First-principles data

CsLi2CeCl6 in R-3 by r2SCAN+U → distance to the next valence band of its spin 2.27 eV, distance to the valence top of the other spin 2.25 eV